First-principles data

At the PET-OMat-S (machine-learned potential) level, CrNi3Zn2 (space group P4/mmm) shows a compression modulus of 165 GPa.

According to r2SCAN meta-GGA, strontium monoaluminate (space group P2_1/m) has a compression modulus of 158 GPa.